r²SCAN+rVV10//rev-vdW-DF2 gives the reaction Mo(CH2CHCH2)Cp(CO)2* → Mo(cyclo[CCHCHCHCH])(CH2CHCH2)(CO)2* + H* on Mo(110) precovered with 1.7 CH2CHCH2 per nm² (lateral cell area: 1.75 nm²) (remark: the same calculation in rev-vdW-DF2 missed its lab check on clean surfaces' barriers) an energy of the transition state relative to the gas-phase reactant of -4.11 eV and an energy of the transition state less that on the clean surface, both relative to the gas of 0.53 eV.
rev-vdW-DF2 gives HCOOH* decomposition to CHOH* + O* over Ru(0001) in the presence of coadsorbed ethylcyclopentadienyl (EtCp) at 1.9 nm⁻² (lateral cell area: 1.59 nm²) (remark: this method missed its lab check on clean surfaces' barriers; any barrier to entering the layer is left out) an energy of the transition state relative to the gas-phase reactant of -0.04 eV.
RPBE//rev-vdW-DF2 gives O2(ads) → 2 O(ads) on Ir(111) with 9.7 preadsorbed O atoms per nm² (lateral cell area: 1.03 nm²) (remark: the barrier may be too high, as the path starts above the reactants' lowest state; the layer rearranges into a higher form than its reference, and a lower one may exist; the search may have missed a lower arrangement of the layer; any barrier to entering the layer is left out) an energy of the transition state relative to the gas-phase reactant of 0.79 eV.
optB88-vdW//rev-vdW-DF2 gives the dissociation of adsorbed CH3OH into adsorbed CH2OH and H on CO-precovered Rh(111) (6.0 CO per nm²) (lateral cell area: 1.01 nm²) (remark: the same calculation in rev-vdW-DF2 missed its lab check on clean surfaces' barriers; any barrier to entering the layer is left out) an energy of the transition state relative to the gas-phase reactant of -0.32 eV.
RPBE//rev-vdW-DF2 gives SiH2F2(a) → SiHF2(a) + H(a) on the Si-terminated (111) face of TiSi2, Strukturbericht C54 (remark: the path may rise further; only an estimate, as no saddle converged) an energy of the transition state relative to the gas-phase reactant of 0.22 eV.
RPBE//rev-vdW-DF2 predicts that the reaction N2* → 2 N* on Si-terminated hexagonal MoSi2(10-11) has an energy of the transition state relative to the gas-phase reactant of 1.44 eV.